Simulation summary

## SnSTe (C2, monoclinic), neutral sulfur vacancy (site 2 of 2), relative to the pure elements, supercell of 24 atoms
PET-OMAD-S (machine-learned potential) results
defect formation enthalpy ΔHf: 0.7 eV

## ordered InP₀.₇₅As₀.₂₅ (P4̄m2, tetragonal), neutral indium vacancy (next to 4 P), relative to the pure elements, supercell of 32 atoms
DFT (PBEsol) results
remark: doubtful
defect formation enthalpy ΔHf: 4.1 eV

## La₂Rh₄Ga₃Al (P4̄m2, tetragonal), neutral rhodium vacancy (site 3 of 3), relative to the pure elements, supercell of 30 atoms
MACE-MPA-0 (machine-learned potential) results
defect formation enthalpy ΔHf: 1.9 eV

## Pt₂PdNi₉ (P4/mmm, tetragonal), neutral palladium vacancy, relative to the pure elements, supercell of 48 atoms
DFT (PBEsol) results
defect formation enthalpy ΔHf: 1.8 eV

## TiSn2PtS8 (P2/m), neutral H interstitial, 24-atom cell, from the pure elements
rVV10 results
defect formation enthalpy ΔHf: 0.0 eV

## double perovskite Sr₂CeIrO₆, neutral cerium vacancy, relative to the pure elements, supercell of 40 atoms
SevenNet-0 (machine-learned potential) results
defect formation enthalpy ΔHf: 8.0 eV

## D019 Mg3Y (P63/mmc), neutral H interstitial, 24-atom cell, Y-rich
r2SCAN meta-GGA results
defect formation enthalpy ΔHf: -0.5 eV

## VRh2Pt (Ama2), neutral Rh-on-V antisite, 32-atom cell, from the pure elements
HSE06 hybrid DFT results
remark: doubtful: it includes the strain energy of another functional's geometry
defect formation enthalpy ΔHf: 2.5 eV

## Nb₄WSe₁₀ (Cm, monoclinic), neutral selenium vacancy (site 6 of 10), relative to the pure elements, supercell of 45 atoms
rev-vdW-DF2 results
remark: doubtful: it includes the strain energy of another functional's geometry
defect formation enthalpy ΔHf: 2.5 eV

## BaGaP₂O₈ (P3̄, trigonal), neutral gallium self-interstitial, relative to the pure elements, supercell of 36 atoms
HSE06 hybrid DFT results
remark: doubtful: it includes the strain energy of another functional's geometry
defect formation enthalpy ΔHf: -8.8 eV

## V₂Al (I4/mmm, tetragonal), neutral interstitial boron atom, 27-atom host supercell, Al-rich regime
DFT (PBEsol) results
defect formation enthalpy ΔHf: 0.8 eV

## CsPS₃ (Immm, orthorhombic), neutral sulfur vacancy (4-fold site), relative to the pure elements, supercell of 40 atoms
HSE06 hybrid DFT results
remark: doubtful: it includes the strain energy of another functional's geometry
defect formation enthalpy ΔHf: 0.9 eV

## HfTa₂MoC₄ (I4̄m2, tetragonal), neutral hafnium vacancy, relative to the pure elements, supercell of 32 atoms
rMS-RPBEl results
remark: doubtful: it includes the strain energy of another functional's geometry
defect formation enthalpy ΔHf: 4.7 eV

## NbIr₂Rh (P4/mmm, tetragonal), neutral interstitial carbon atom, relative to the pure elements, supercell of 32 atoms
DFT (PBEsol) results
defect formation enthalpy ΔHf: 1.4 eV

## NiGe₂ (Fm3̄m, cubic), neutral interstitial hydrogen atom, 24-atom host supercell, Ge-rich regime
PET-OMat-S (machine-learned potential) results
defect formation enthalpy ΔHf: 1.2 eV

## ordered ZrIn₀.₅Al₀.₅ (P4/mmm, tetragonal), neutral zirconium vacancy, relative to the pure elements, supercell of 32 atoms
DFT (PBEsol) results
defect formation enthalpy ΔHf: 2.0 eV

## Rb₂KTlBr₄ (P2/m, monoclinic), neutral rubidium vacancy (site 2 of 2), relative to the pure elements, supercell of 32 atoms
DFT (PBEsol) results
defect formation enthalpy ΔHf: 4.2 eV

## InTaO₄ (Cmmm, orthorhombic), neutral tantalum vacancy, relative to the pure elements, supercell of 24 atoms
r2SCAN meta-GGA results
remark: doubtful: it includes the strain energy of another functional's geometry
defect formation enthalpy ΔHf: 18.3 eV

## GaBPSb (P3m1, trigonal), neutral antimony vacancy, relative to the pure elements, supercell of 36 atoms
DFT (PBEsol) results
defect formation enthalpy ΔHf: 4.0 eV

## Ca₄RhPd₃ (P4/mmm, tetragonal), neutral palladium vacancy (site 2 of 3), relative to the pure elements, supercell of 32 atoms
optB88-vdW results
remark: doubtful: it includes the strain energy of another functional's geometry
defect formation enthalpy ΔHf: 1.2 eV

## ZrTi₃Pt₄Si₄ (Pm, monoclinic), neutral titanium vacancy (site 1 of 3), relative to the pure elements, supercell of 24 atoms
PET-OMat-S (machine-learned potential) results
defect formation enthalpy ΔHf: 2.6 eV

## Al₂S₂Se (I4₁md, tetragonal), neutral aluminum vacancy, relative to the pure elements, supercell of 40 atoms
rMS-RPBEl results
remark: doubtful: it includes the strain energy of another functional's geometry
defect formation enthalpy ΔHf: 4.4 eV

## Sc₃InGaN₅ (R3m, rhombohedral), neutral scandium vacancy (site 2 of 3), relative to the pure elements, supercell of 40 atoms
r2SCAN+D3(BJ)-ATM results
remark: doubtful: it includes the strain energy of another functional's geometry
defect formation enthalpy ΔHf: 10.5 eV

## Hf₄CrN₅ (R3̄m, rhombohedral), neutral chromium vacancy, relative to the pure elements, supercell of 40 atoms
DFT (PBEsol) results
defect formation enthalpy ΔHf: 0.4 eV